Computed values

Task: estimate the hybrid DFT (HSE06) result for triclinic TaHf₁₂Sr₄TlO₃₂ [P1].
Answer: calculated SOC-corrected band gap 4.77 eV, calculated density 8.97 g cm⁻³ and ΔE vs. competing phases 8 meV per atom